compound, case, functional, substitution energy [eV]
Ti₂AlN MAX phase, "Al-site Ge, 1 in 8", DFT (PBEsol), -0.35